Simulation summary

According to PBEsol, Sc2RuPd (space group #123) has a lowest optical phonon at the zone centre (negative if imaginary) of 130.5 cm⁻¹, a resistivity from phonons at 300 K (in the basal plane) of 7.604 μΩ cm, a resistivity from phonons at 300 K (along c) of 3.951 μΩ cm, an electron-phonon coupling constant λ of 0.086 and an electrons' mean free path at 300 K of 36.47 nm.

At the PET-OMat-S (machine-learned potential) level, chalcopyrite BeGeP2 shows a lowest optical phonon at the zone centre (negative if imaginary) of 135.7 cm⁻¹, a mean lattice thermal conductivity at 300 K of 58.38 W/(m K), a lattice thermal conductivity across the c axis at 300 K of 59.21 W/(m K), a lattice thermal conductivity along the c axis at 300 K of 56.71 W/(m K) and a mean lattice thermal conductivity at 300 K with a single isotope of each element of 69.11 W/(m K).

At the PBEsol level, Mg3Zn2O5 (space group R-3m) (-0.8% biaxial strain in the (0001) plane) shows a lowest optical phonon at the zone centre (negative if imaginary) of 92.89 cm⁻¹, a mean lattice thermal conductivity at 300 K of 10.72 W/(m K), a lattice thermal conductivity across the c axis at 300 K of 12.55 W/(m K), a lattice thermal conductivity along the c axis at 300 K of 7.049 W/(m K) and a mean lattice thermal conductivity at 300 K with a single isotope of each element of 11.02 W/(m K).

At the vdW-DF level, AgAuSe2 (space group #12) (on the lattice of AgAuS2) (remark: doubtful: it relaxed to a cell whose proportions differ from the given one's by over 8%) shows a lowest optical phonon at the zone centre (negative if imaginary) of 49.21 cm⁻¹.

According to r2SCAN, ScNbO4 (space group C2/m) (+2.4% biaxial strain in the (001) plane) has a lowest optical phonon at the zone centre (negative if imaginary) of -58.92 cm⁻¹.

At the r2SCAN+D3(BJ)-ATM level, BaInO6I (space group #149) shows a lowest optical phonon at the zone centre (negative if imaginary) of 93.39 cm⁻¹, a mean electronic relative permittivity of 3.206, a long-wavelength refractive index (mean over directions) of 1.790 and a birefringence (extraordinary less ordinary index) of -0.114.

According to SevenNet-l3i5 (machine-learned potential), Co4Rh (space group #87) (+2% biaxial strain in the (001) plane) has a lowest optical phonon at the zone centre (negative if imaginary) of 145.8 cm⁻¹.

According to HSE06, PtS (platinum monosulfide) (space group #84) (+1.5% biaxial strain in the (001) plane, other dimensions held) has a lowest optical phonon at the zone centre (negative if imaginary) of 83.82 cm⁻¹.